DFT results

Ti$_2$Ag$_3$ in No. 129
functional: DFT (r2SCAN)
colour CIELAB (L*): 78
colour CIELAB (a*): 1
colour CIELAB (b*): 8
colour CIELAB (C*): 8

Nb2Ni3Zn in Fmmm
functional: DFT (r2SCAN)
colour CIELAB (L*): 81
colour CIELAB (a*): -1
colour CIELAB (b*): -4
colour CIELAB (C*): 4

LaAlGe in No. 194
functional: DFT (r2SCAN)
colour CIELAB (L*): 73
colour CIELAB (a*): 3
colour CIELAB (b*): 3
colour CIELAB (C*): 4

SnBi$_3$Sb$_4$ in No. 38
functional: r²SCAN+rVV10
colour CIELAB (L*): 91
colour CIELAB (a*): -1
colour CIELAB (b*): -1
colour CIELAB (C*): 1

HfCu$_4$Si$_2$ in No. 136
functional: DFT (r2SCAN)
colour CIELAB (L*): 74
colour CIELAB (a*): 1
colour CIELAB (b*): 1
colour CIELAB (C*): 1

La$_6$RuRhIn$_2$ in No. 148
functional: DFT (r2SCAN)
colour CIELAB (L*): 81
colour CIELAB (a*): -2
colour CIELAB (b*): 10
colour CIELAB (C*): 10

Mg$_2$InAl in No. 123
functional: DFT (r2SCAN)
colour CIELAB (L*): 94
colour CIELAB (a*): -1
colour CIELAB (b*): -1
colour CIELAB (C*): 1

Ba$_2$PdZn$_4$Ge$_3$ in No. 115
functional: DFT (r2SCAN)
colour CIELAB (L*): 78
colour CIELAB (a*): -2
colour CIELAB (b*): -2
colour CIELAB (C*): 2

BaSr$_2$Ag$_3$ in No. 123
functional: DFT (r2SCAN)
colour CIELAB (L*): 70
colour CIELAB (a*): 1
colour CIELAB (b*): -13
colour CIELAB (C*): 13

Dy2InGe2 in P4/mbm
functional: DFT (r2SCAN)
colour CIELAB (L*): 78
colour CIELAB (a*): 6
colour CIELAB (b*): -1
colour CIELAB (C*): 6

Sc2Ni2Be in C2/c
functional: DFT (r2SCAN)
colour CIELAB (L*): 78
colour CIELAB (a*): 0.00
colour CIELAB (b*): 1
colour CIELAB (C*): 1

SrNi$_2$Cu in No. 166
functional: DFT (r2SCAN)
colour CIELAB (L*): 78
colour CIELAB (a*): -2
colour CIELAB (b*): 3
colour CIELAB (C*): 4

Sc4PdAu3 in Pmmm
functional: DFT (r2SCAN)
colour CIELAB (L*): 65
colour CIELAB (a*): 17
colour CIELAB (b*): 15
colour CIELAB (C*): 23

V$_5$Mo$_2$Rh in No. 139
functional: DFT (r2SCAN)
colour CIELAB (L*): 81
colour CIELAB (a*): 3
colour CIELAB (b*): 3
colour CIELAB (C*): 4

Fe$_5$Sn in No. 65
functional: DFT (r2SCAN)
colour CIELAB (L*): 79
colour CIELAB (a*): 2
colour CIELAB (b*): 4
colour CIELAB (C*): 4

Sr$_2$N in No. 164
functional: r²SCAN+rVV10
colour CIELAB (L*): 53
colour CIELAB (a*): 0.00
colour CIELAB (b*): -10
colour CIELAB (C*): 10

ScRhBi in F-43m
functional: DFT (r2SCAN)
colour CIELAB (L*): 71
colour CIELAB (a*): -3
colour CIELAB (b*): -3
colour CIELAB (C*): 4

ZrCuGa$_2$ in No. 123
functional: DFT (r2SCAN)
colour CIELAB (L*): 75
colour CIELAB (a*): -3
colour CIELAB (b*): -3
colour CIELAB (C*): 5

Hf$_2$MoCo in No. 123
functional: DFT (r2SCAN)
colour CIELAB (L*): 76
colour CIELAB (a*): 0.00
colour CIELAB (b*): -1
colour CIELAB (C*): 2

FePt$_2$Au in No. 166
functional: DFT (r2SCAN)
colour CIELAB (L*): 84
colour CIELAB (a*): 2
colour CIELAB (b*): 7
colour CIELAB (C*): 8

La3CuAg2 in Cmmm
functional: DFT (r2SCAN)
colour CIELAB (L*): 77
colour CIELAB (a*): -4
colour CIELAB (b*): 4
colour CIELAB (C*): 6

YZn$_4$Si$_2$ in No. 65
functional: DFT (r2SCAN)
colour CIELAB (L*): 83
colour CIELAB (a*): 0.00
colour CIELAB (b*): 3
colour CIELAB (C*): 3

Ru$_2$Zn$_2$Ge in No. 127
functional: DFT (r2SCAN)
colour CIELAB (L*): 72
colour CIELAB (a*): 1
colour CIELAB (b*): -2
colour CIELAB (C*): 2

Sr$_2$Mg$_4$Au$_3$In in No. 115
functional: DFT (r2SCAN)
colour CIELAB (L*): 91
colour CIELAB (a*): -3
colour CIELAB (b*): 8
colour CIELAB (C*): 8

HfIr3Al2 in P4/mmm
functional: DFT (r2SCAN)
colour CIELAB (L*): 74
colour CIELAB (a*): -2
colour CIELAB (b*): -4
colour CIELAB (C*): 4

CaMgPd$_2$ in No. 123
functional: DFT (r2SCAN)
colour CIELAB (L*): 84
colour CIELAB (a*): 1
colour CIELAB (b*): 11
colour CIELAB (C*): 11

tetragonal DyB2C2 in #127
functional: DFT (r2SCAN)
colour CIELAB (L*): 59
colour CIELAB (a*): 19
colour CIELAB (b*): 11
colour CIELAB (C*): 22

La$_4$C$_5$ in No. 55
functional: DFT (r2SCAN)
colour CIELAB (L*): 64
colour CIELAB (a*): -1
colour CIELAB (b*): 7
colour CIELAB (C*): 8

La$_2$InSn$_9$ in No. 123
functional: DFT (r2SCAN)
colour CIELAB (L*): 90
colour CIELAB (a*): 0.00
colour CIELAB (b*): 3
colour CIELAB (C*): 3

Sc$_2$NiZn in No. 123
functional: DFT (r2SCAN)
colour CIELAB (L*): 71
colour CIELAB (a*): 1
colour CIELAB (b*): -1
colour CIELAB (C*): 2

SrZn2AlGe in I4mm
functional: DFT (r2SCAN)
colour CIELAB (L*): 76
colour CIELAB (a*): -3
colour CIELAB (b*): -2
colour CIELAB (C*): 4

NiAl in No. 12
functional: DFT (r2SCAN)
colour CIELAB (L*): 76
colour CIELAB (a*): 1
colour CIELAB (b*): 12
colour CIELAB (C*): 12